{"formula": "Cu3Ge (tricopper germanide)", "sg": "P63/mmc, no. 194", "case": "neutral antisite Cu on the Ge sublattice (CuGe), 24-atom supercell", "xc": "r2SCAN", "density of states within about 0.4 eV of the Fermi level [states/eV per atom]": 0.281}
{"formula": "MoP2 (molybdenum diphosphide)", "sg": "Cmc21, no. 36", "case": "Mo-site Sb (SbMo), 1/12 substitution", "xc": "HSE06", "density of states within about 0.4 eV of the Fermi level [states/eV per atom]": 0.161}